Simulation summary

- Ag4SiP8 (I41/a, No. 88): r2SCAN single-crystal elastic constant C11 112 GPa, single-crystal elastic constant C12 54.0 GPa, single-crystal elastic constant C13 66.0 GPa, single-crystal elastic constant C33 139 GPa, single-crystal elastic constant C44 50.5 GPa, single-crystal elastic constant C66 48.0 GPa